First-principles data

| Formula | System | Functional | Remark | Anisotropic part (A∥ − A_iso)/2 of the ⁶³Cu hyperfine interaction [MHz] |
|---|---|---|---|---|
| baddeleyite-type HfO₂ | lanthanum-copper pair (La_Hf–Cuᵢ), charge -1, spin 1/2, about C1 symmetry, nucleus: Cu with 3 O at 1.94 to 2.23 Å and 4 Hf at 2.59 to 2.77 Å, part of the defect and with the most spin | DD-PBE0 on HSE06 geometries | transition-metal guests' couplings missed their lab check; this charge is never the stable one; the orbital term is left out, and may be large | 40.1 |